We ran r²SCAN on a neutral Va_Si center (site 2 of 2) in VWSi₂C₄ (space group P3m1, trigonal) (32-atom cell, from the pure elements) (remark: doubtful: it includes the strain energy of another functional's geometry) and found that its formation energy is 3.96 eV.
When a 2D sheet of Ta₂PdSe₆ (space group C2/m, monoclinic) (1 layer) is calculated with DFT-LDA, the work function is 5.40 eV.